Q: What does DFT-LDA give for the (11-20) surface of PdPtTe2 (R3m) (4.0 Å film)?
A: The electron affinity (EA) is 5.17 eV.

Q: What does r2SCAN0 give for a (11-20) slab of Al2GaIn2P5 (R3m) (8.0 Å thick)?
A: The electron affinity (EA) is 3.57 eV.

Q: What does rev-vdW-DF2 give for a freestanding sheet of BiSnSbTe4 (R3m) (2 layers thick) (remark: doubtful)?
A: The electron affinity (EA) is 4.60 eV.

Q: What does DFT (PBEsol) give for a freestanding sheet of Janus PtSSe (1-layer-thick film) (remark: doubtful)?
A: The electron affinity (EA) is 4.64 eV.

Q: What does DFT (PBE) give for the (11-20) surface of K4NaCl5 (R-3m) (6.6 Å film)?
A: The electron affinity (EA) is 1.64 eV.

Q: What does HSE06 hybrid DFT give for a freestanding sheet of MoWS3Se (Cm) (1-layer-thick film) (remark: doubtful)?
A: The electron affinity (EA) is 3.47 eV.

Q: What does DFT (PBE) give for a (010) slab of AgLi2Br3 (C2/m) (12.0 Å thick)?
A: The electron affinity (EA) is 3.37 eV.

Q: What does PBE+D3 give for a (10-10) slab of wurtzite indium nitride (9.2 Å thick)?
A: The electron affinity (EA) is 4.66 eV.
As measured, InN (P63mc) has an electron affinity of 5.8 eV (approximate value).

Q: What does HSE06@PBE give for the (110) surface of LiBO2 (I-42d) (8.9 Å film)?
A: The electron affinity (EA) is 0.81 eV.

Task: estimate the DFT-LDA result for the (11-20) surface of InGaSbAs (R3m) (6.5 Å film).
Answer: electron affinity (EA) 4.81 eV

Q: What does DFT-LDA give for a freestanding sheet of cadmium chloride (CdCl2) (R-3m) (3 layers thick)?
A: The electron affinity (EA) is 4.76 eV.

Q: What does DFT (PBE) give for a (111) slab of cubic strontium chloride (4.0 Å thick)?
A: The electron affinity (EA) is 2.39 eV.